HSE06 hybrid DFT gives C1 Ga1 Nb2 in #166 a volume per atom of 14 Å^3/atom.

HSE06 hybrid DFT predicts that La1 N2 O1 Ta1 in #69 (+1.5% biaxial strain in the (001) plane) has a volume per atom of 13 Å^3/atom.